RPBE predicts that Ru3HgC in R-3m has a largest spin moment on one atom of 0.179 μB.